Computed values

With HSE06, we obtain for NaCaHoBr6 (P-31c) (remark: 4f levels left out) a calculated least direct gap of 5.50 eV.